Computed values

Task: estimate the DD-PBE0 result for substitutional Cl on the O site in amorphous In-Ga-O (In:Ga = 3:1) (at an O site originally bonded to Ga at 1.84 Å, Ga at 1.98 Å, In at 2.24 Å, In at 2.43 Å) (remark: a learned potential made the glass; not checked against measurements; one site in one model; includes a lasting rearrangement of the glass).
Answer: Fermi level, counted upwards from the conduction band minimum, at which the ion takes two electrons and parts into a neutral O vacancy and a distant ion (charge +1) 0.70 eV

Task: estimate the rev-vdW-DF2 result for the band of the O-H stretch of OH bonded to Si (2 modes per cell) at the reacting site after the step O-H* + O-Ru(C5H5)* → (O)2Ru* + CpH (earlier: RuCp2 binds at O-H and loses Cp as CpH) on amorphous SiO2 with 4.1 OH per nm² (1.5 nm² cell) (remark: one small patch, and a learned potential made the glass; the product may have lower forms).
Answer: bond length averaged over the stretching bonds 0.971 Å

Q: What does r2SCAN molecular dynamics give for the recoil ejection of CuH from the surface of (111)-oriented copper with 9.1 × 10¹⁴ hydrogen atoms/cm² added to its bare surface (kick along the outward normal to the group CuH as a whole with ligands that it shared with its neighbours, which has 9 Cu-Cu, 1 Cu-H and 2 H-Cu bonds to the surface and whose Cu lies 0.93 Å below the highest atom, 0.66 nm² cell at 0 K, one trajectory after a recoil of 5.359 eV)?
A: The θ_exit (from the surface normal, as the Cu comes clear) is 20 deg, the kinetic energy of Cu parallel to the surface at the moment of escape is 0.02 eV, the lattice kinetic energy as the departing Cu atom clears the slab is 0.21 eV and the maximum atomic displacement in the slab as the Cu atom clears the surface is 0.56 Å.

Task: estimate the DD-r2SCAN result for a Zr–F defect pair (ZrHf–FO) in monoclinic HfO₂ in No. 14 (in its lowest form at each charge) (remark: not checked against measurements).
Answer: V_rel (q = 0) 3.8 Å^3

Q: What does LAK on r2SCAN geometries give for an In atom (bonded to 5 O at 2.01 to 2.63 Å) in amorphous In-Ga oxide (In:Ga = 2:1) (defect-free, quenched sample 8) (remark: such values missed their lab check, which had only other elements; a learned potential made the glass)?
A: The nuclear quadrupole interaction constant C_Q(¹¹⁵In) is -337 MHz.

Q: What does r2SCAN on HSE06 geometries give for a N–Ga defect pair (NO–GaZr) in monoclinic ZrO₂ (charge -1, spin 1/2, on the O site with 3 Zr at a mean 2.09 Å, about C1 symmetry, nucleus: Zr with 6 O at 2.04 to 2.27 Å and 1 N at 2.20 Å, 2.2 Å from the atom with the most spin) (remark: this charge is never the stable one)?
A: The CQ(⁹¹Zr) is -20.9 MHz and the ∫(ρ↑ − ρ↓) dV over the atom's Voronoi cell is -0.003 electrons.

Task: estimate the RPBE on r2SCAN geometries result for Ge migration by the interstitial mechanism in Ni2Si in Pnma (axes b < a < c) (remark: not checked against measurements).
Answer: diffusion barrier along [010] 0.94 eV, migration energy for three-dimensional diffusion 1.15 eV, formation energy of the highest transition state for Ge migration, referenced to bulk Ge 4.82 eV, E_int − E_min, with E_int for the true interstitial and E_min for the lowest-energy form, on a host site 0.42 eV and direct interstitial hopping barrier (no intermediate substitutional configuration) 0.52 eV

Q: What does ωB97M-V/SMD//B3LYP-D4 give for the aqueous cleavage of the Si-O bond of SiH-O at a corner of the cage Si4O6, whose other corners bear H (a cluster model of hydrogen silsesquioxane) by H3PO4 (3 further explicit waters, etchant at 1 mol/L, associative path) (remark: this method missed its lab check)?
A: The electronic energy change on forming the intermediate adduct from the isolated reactants is -36.9 kJ mol⁻¹.

Task: estimate the optB86b-vdW on r2SCAN geometries result for vacancy-mediated Ag diffusion in MoP in No. 187 (on P's site, paired with a vacancy of P, rich limits set by the pure elements or spontaneous vacancies, ignoring other compounds) (remark: the same calculation in r2SCAN missed its lab check; diffusion in real samples may be far faster).
Answer: Q with thermal equilibrium vacancies (Mo-rich limit) 3.49 eV and Q with thermal equilibrium vacancies (P-rich limit) 4.86 eV

Task: estimate the r2SCAN+rVV10 result for ZrO₂:(Ca,W) in the polar Pca2₁ phase, on 3.12% and 3.12% of cation sites respectively (stress-free, one quasi-random Zr30CaWO64 cell, uniform polarization reversal through the tetragonal structure).
Answer: V/N_cation at the transition state 34.14 Å^3 and calculated energy gap (at the transition state) 3.13 eV

Q: What does ωB97M-V/SMD//B3LYP-D4 give for the aqueous reaction Si(NHSiH₃)₂(NH₂)-NH₂ + HF + HCl (Si–N cleavage, silicon nitride cluster model) (3 further explicit waters, etchant at 1 mol/L, its parts already together, associative path) (remark: this method missed its lab check; ωB97M-V's Si-N barriers are far below those from measured etch rates)?
A: The ΔG‡ component at 25 °C from the electronic energy in vacuum is 57.4 kJ mol⁻¹, the continuum solvation correction ΔΔG_solv to the free-energy barrier at 25 °C is 2.5 kJ mol⁻¹, the ΔZPE‡ at 25 °C is -6.4 kJ mol⁻¹, the thermal enthalpy contribution to ΔG‡ at 25 °C is 0.0 kJ mol⁻¹ and the entropy term (-TΔS) of the free energy barrier at 25 °C is 0.1 kJ mol⁻¹.

Q: What does r2SCAN+rVV10 give for initially bare Si(111), with adatoms and rest atoms (2×2), after adsorbing 10.4 I per nm² (1.53 nm² cell) (remark: a rebuilt layer, which a real surface needn't reach)?
A: The mean Bader charge per added iodine atom bonded to 1 Si is -0.49 e and the average I–Si bond length of added I bonded to 1 Si is 2.477 Å.